Calculated properties

MnCr₂O₄ (F4̄3m), v(O)× defect (site 2 of 2), periodic cell with 28 atoms | PW91+U | total spin moment per cell: 24 μ_B | maximum local spin moment: 4.559 μ_B
HgAlInS2Se2 (C2), neutral In vacancy, 35-atom cell | r2SCAN+D3(BJ) | total spin moment per cell: 1 μ_B | maximum local spin moment: 0.280 μ_B
CaCl2 (R-3m), S substituting for Cl, 1 in 32 | r2SCAN+D3(BJ) | total spin moment per cell: 1 μ_B | maximum local spin moment: 0.645 μ_B
GeSi₅N₈ (Pm), v(Si)× defect (site 2 of 5), periodic cell with 28 atoms | PBE | total spin moment per cell: 4 μ_B